{"formula": "ZrTiN", "sg": "Cmmm", "case": "(010) surface, 3.8 Å film", "xc": "DFT-PBE", "calculated band gap [eV]": 0.0}
{"formula": "NbP (niobium phosphide)", "sg": "I41md, No. 109", "case": "(1 1 0) face, t_film = 3.5 Å", "xc": "DFT (LDA)", "mean distance to the nearest neighbour [Å]": 2.425, "distance between the film's outermost nuclei [Å]": 2.744, "shortest distance between two atoms [Å]": 2.405}